Computed values

MgZnCdSSe2 [Cc] by DFT-PBEsol -> formation energy -0.87 eV/atom
MgCd2Se3 [Cmc2_1] by DFT-r2SCAN -> density 4.810 g/cm³, mean distance to the nearest neighbour 2.599 Å, lattice constant a 12.89 Å, lattice constant b 7.441 Å, lattice constant c 7.000 Å, mean distance from Cd to its 4 nearest neighbours 2.658 Å